DFT results

At the r²SCAN level, Pd5Sn in R32, no. 155 shows a ΔH_f of -0.35 eV/atom.
At the r²SCAN level, ZnZrO3 in R-3, no. 148 shows a ΔH_f of -2.78 eV/atom.
At the LDA level, Mg6TeS5 in Cm (remark: doubtful: it includes the strain energy of another functional's geometry) shows a ΔH_f of -1.27 eV/atom.
At the GGA-PBEsol level, K3VSe4 in I-43m, no. 217 shows a ΔH_f of -0.99 eV/atom.
According to GGA-PBEsol, Y2RuSi in Amm2, no. 38 has a ΔH_f of -0.63 eV/atom.
At the r2SCAN+D4 level, RbNaZn2P2 in P-3m1, no. 164 (remark: doubtful: it includes the strain energy of another functional's geometry) shows a ΔH_f of -0.53 eV/atom.
According to vdW-DF-C09, Cu3NbSe3Te in R3m has a ΔH_f of -0.30 eV/atom.
At the MACE-MPA-0 (machine-learned potential) level, BaZn2PtAu in I4mm, no. 107 shows a ΔH_f of -0.57 eV/atom.
At the LDA level, Zr2Au in C2/m (remark: doubtful: it includes the strain energy of another functional's geometry) shows a ΔH_f of -0.43 eV/atom.
At the SCAN level, CdGa4As4S in R3m (remark: doubtful: it includes the strain energy of another functional's geometry) shows a ΔH_f of -0.45 eV/atom.
According to r²SCAN, Sn13C in I-4m2, no. 119 has a ΔH_f of 0.27 eV/atom.
At the r2SCAN+SOC level, ZrSn2CuN in P4/mmm shows a ΔH_f of 0.13 eV/atom.
According to r²SCAN, La4SnS3 in I4/mmm, no. 139 has a ΔH_f of -2.03 eV/atom.
At the LDA level, Sn2Ge3SSe4 in R3m, no. 160 (remark: doubtful: it includes the strain energy of another functional's geometry) shows a ΔH_f of -0.34 eV/atom.
At the r²SCAN level, ZrPd2Mg in P63/mmc, no. 194 shows a ΔH_f of -0.67 eV/atom.
According to MACE-MPA-0+D3(BJ) (machine-learned potential), Cd3ZnHgSe3Te2 in Cm, no. 8 has a ΔH_f of -0.43 eV/atom.